1. NaLiLu2(NO3)8 (space group P1), (-111) surface: r2SCAN E_surf 0.21 J m-2
2. Nb2O3 (space group R-3c): PBEsol mean atomic volume 11.4 Å^3/atom
3. Co3ZrO5 (space group P63mc): r2SCAN+U (remark: the magnetic order is undecided) net magnetic moment μ 0.00 Bohr magnetons per atom
4. K2Mn(CO3)2(O2) (space group P-1): r2SCAN+U enthalpy of formation -1.60 eV per atom